formula & symmetry & functional & remark & Cs$_2$AgInCl$_6$–Rb$_2$AgInCl$_6$ mixing energy (Fm$\bar{3}$m endmembers as reference) [meV/atom] \\
\hline
CsRbAgInCl6 & F-43m & PET-OMat-S (machine-learned potential) & doubtful: the cell and its end members may not have kept one structure & 0.549 \\